First-principles data

RbMnVBr6 (space group No. 149), (11-20) surface plane, 10.0 Å thick by r2SCAN → net magnetic moment μ 0.78 μB per atom
Rh5Ni4 (space group I4/mmm), (001) surface, 3.6 Å film by PBEsol → net magnetic moment μ 0.64 μB per atom
MgMn2SnO6 (space group No. 146) by HSE06 (remark: doubtful) → theoretical widest band gap in the vicinity of the Fermi level 1.286 eV
ZrTi2SnS8 (space group No. 156) by MN15-L → theoretical widest band gap in the vicinity of the Fermi level 0.901 eV, theoretical electronic gap between occupied and empty levels 0.901 eV
BaMoSbO6 (space group No. 149), (11-20) surface plane, 10.8 Å thick by PBEsol (remark: doubtful: the cells may differ in a second way, such as a distortion that only some of them made, so their differences needn't come from the stated change) → theoretical Eg (direct) 1.930 eV
PtNi2Ag3O6 (space group No. 12), neutral Ni_{Ag} (site 1 of 2), periodic cell with 36 atoms by r2SCAN (remark: doubtful) → electronic DOS in a window of about ±0.4 eV centered on the Fermi energy 0.278 states/eV per atom, spin polarization near EF 87.79 %, net spin magnetic moment per cell 8 μB, maximum spin magnetic moment on a single atom 1.485 μB
CoPdSn2 (space group No. 164) by PBEsol → theoretical electronic band gap 0.00 eV
PdNiCu4 (space group No. 123) by EAM (force field) (remark: doubtful: it relaxed to a cell whose proportions differ from the given one's by over 8%) → elastic stiffness c44 69.01 GPa, isotropic Poisson ratio (VRH) 0.350, polycrystalline P-wave velocity 4.492 km/s, aggregate shear-wave velocity VS 2.156 km/s, θD^el 312.6 K
Ti4AlN3 MAX phase, Pd_{Al}, 12.5% Pd substitution by r2SCAN → lattice parameter a 2.978 angstrom, lattice parameter c 23.45 angstrom, average distance from the dopant site to its 12 nearest neighbors 2.904 angstrom, relative change in volume per atom 0.011 %
body-centered cubic Ta, Ni_{Ta}, 1 out of 32 by r2SCAN → ΔE_sub 0.15 eV
B19 TiAu martensite, (100) surface plane, 18.4 Å thick by r2SCAN → WF 4.25 eV
Ti3Ir2Ge3 (space group P-62m), (10-10) surface, 6.1 Å film by r2SCAN → surface energy γ 2.10 J/m^2